Calculated properties

At the level of a mean-field microkinetic model on optB88-vdW//rev-vdW-DF2 (worse than guessing on published processes), thermal ALD of Ir on Ir(211) from Ir(C2H4)2(acac), then O3 (doses: 10 Pa for 2 s then 100 Pa for 10 s, with 5 s purges, acac: acetylacetonate) (remark: this model missed its lab check; every site acts as a step edge in the model; the model has no sink for the precursor's carbon, so any that stays limits growth; crowding rests on a rough rule; self-limited growth) shows a net areal density of Ir atoms added per cycle at 300 °C of 4.1 atoms/nm².